Simulation summary

| Formula | Space group | Case | Method | Remark | Result |
|---|---|---|---|---|---|
| clean Co(0001) surface | - | band of the symmetric Co-Mo stretch of Mo bonded to three Cl, five Co and O (mixed with the motion of the slab's own bonds; one mode per cell) at the reacting site after the step MoOCl4 → MoOCl3* + Cl*, slab model with a cell area of 0.8 nm² | rev-vdW-DF2 | such values missed their lab check in r2SCAN+rVV10; the product may have lower forms; less sure, as it couples to atoms that were held | harmonic wavenumber 327 cm⁻¹ |
| SiH₄ adsorbed on Si-terminated CoSi₂(111) with 2.7 Cp groups per nm² adsorbed beforehand | - | periodic surface cell of 1.49 square nanometres | rev-vdW-DF2 | this method missed its lab check on clean surfaces; the search may have missed a lower arrangement of the layer; the clean surface's cell may differ in width | E_ads − E_ads(clean surface), positive if weaker -0.04 eV |
| Si₃H₈* → SiH₃SiHSiH₃* + H* on NiSi(111) (Ni/Si-terminated) with 1.3 nm⁻² of preadsorbed N,N'-diisopropylacetamidinate | - | 1.54 nm² cell, iPr-amd: N,N'-diisopropylacetamidinate | r2SCAN+rVV10//rev-vdW-DF2 | the same calculation in rev-vdW-DF2 missed its lab check on clean surfaces' barriers; a lower path, on which other bonds change too, may exist | TS energy vs. gas-phase reactant -0.09 eV |
| TaN | P6̄2m, #189 | solute Ag atoms, rich limits from the elemental reference phases or the onset of spontaneous vacancy formation, neglecting secondary compound phases | optB86b-vdW on r2SCAN geometries | not checked against measurements; may not be converged with the cell's size; this route is in doubt | equilibrium Ea for interstitial diffusion from the ground-state site, Ta-rich 8.20 eV; equilibrium Ea for interstitial diffusion from the ground-state site, N-rich 10.88 eV |
| reaction Ru(chd)(CO)3* → Ru(cyclo[CH2CHCHCHCHCH])(CO)3* + H* on Al-terminated RuAl(100) precovered with 1.2 chd per nm² | - | 1.61 nm² cell, chd: 1,3-cyclohexadiene | harmonic transition-state theory on r2SCAN+rVV10//rev-vdW-DF2 | the same calculation in rev-vdW-DF2 missed its lab check on clean surfaces' barriers; may be too fast, as any rise to the separated fragments isn't counted | log10(kf/s⁻¹) at 200 °C 0.4; log10(kf/s⁻¹) at 300 °C 2.8; log10(kf/s⁻¹) at 400 °C 4.4 |
| Pbcn-phase HfO₂ with Y and P substituting 3.12% and 3.12% of the cations, respectively | - | fully relaxed, single Hf₃₀YPO₆₄ SQS | r2SCAN+rVV10 | not checked against measurements | pseudocubic short-axis length 4.915 Å; bpc (apc ≤ bpc ≤ cpc) 5.168 Å; max(apc, bpc, cpc) 5.710 Å |
| MoP | P-6m2 | WC-type structure, in tension along [0001], other stresses relaxed | r²SCAN | - | length of the most stretched Mo–P bond at 12.5% tensile strain 2.533 Å; length of the most stretched Mo–P bond at 15% tensile strain 2.549 Å |
| clean C54-TiSi₂(001) | - | surface Ti atom (bonded to 7 Si, and to O and C of the adsorbate; level with the adsorbate-free surface's top heavy atom) beside reacted Mo(CO)6 (split into C6MoO5 (on Si and Ti) and O (on Si and Ti)), surface coverage 0.64 nm⁻² | r2SCAN+rVV10 | the thin slab distorts; the surface is metastable, as it has a lower form; other products may be lower | shortest Ti–Si bond length 2.57 Å; d_max(Ti–Si) 2.96 Å; Ti(surface)-O(adsorbate) bond distance 2.26 Å; Ti(surface)-C(adsorbate) bond distance 2.51 Å |
| amorphous GaZnO_x (Ga/Zn = 2/1) | - | O atom (bonded to 3 Ga; 3.26 Å from the defect) at interstitial H (charge -1; as a hydroxyl; nearest metals Ga at 2.4 Å, Ga at 2.6 Å, Ga at 2.8 Å, Ga at 2.9 Å and Ga at 3.1 Å) | HSE06 on r2SCAN geometries | such values missed their lab check; a learned potential made the glass; metals trap two of the electrons | ¹⁷O C_Q 5.11 MHz |
| OH-terminated α-cristobalite SiO₂(101) with 4.9 single Si-OH groups per nm² | - | band of the antisymmetric In-C stretch of CH3 bonded to In (one mode per cell) at the reacting site after the step Hf-O-H* + InMe3 → Hf-O-InMe2* + CH4 (earlier: HfCl4 binds at O-H and loses Cl as HCl, then H2O replaces the grafted group's Cl with OH, releasing HCl (three times)), slab model with a cell area of 1.6 nm² | r2SCAN+rVV10 | such values missed their lab check in r2SCAN+rVV10; the product may have lower forms | harmonic wavenumber 540 cm⁻¹; harmonic wavenumber after deuteration (H → D) 495 cm⁻¹ |
| Br-covered ZrN(100) at a coverage of 9.5 Br atoms/nm², starting from the clean surface | - | removal of one surface atom as ZrBr(g), in-plane supercell area: 0.84 nm2 | rev-vdW-DF2//r2SCAN+rVV10 | not checked against measurements; an upper bound | ΔE_removal at the most favorable site found, with any ligands drawn from the surface 7.85 eV |
| β-SiC | - | zinc substituting for silicon, 3C polytype, charge +1, spin 3/2, about Td symmetry, nucleus: C with 3 Si at 1.87 Å and 1 Zn at 2.07 Å, with the most spin, mean of 4 alike | PBEsol on HSE06 geometries | - | ¹³C Fermi contact term a 7.50 MHz; dipolar ¹³C hyperfine coupling constant T (A∥ = a_iso + 2T) 8.36 MHz; site spin magnetisation (Voronoi-cell integration) 0.328 electrons |